Computed values

* pristine TiN(100), bis(cyclopentadienyl)dimethylhafnium adsorbed, 1.16 nm² periodic slab, gas held at 10 Pa: transition-state theory on rev-vdW-DF2//r2SCAN+rVV10 (remark: not checked against measurements) log10 of the fractional coverage of physisorbed or chemisorbed intact molecules in equilibrium with the gas at 250 °C, not counting reactions -7.3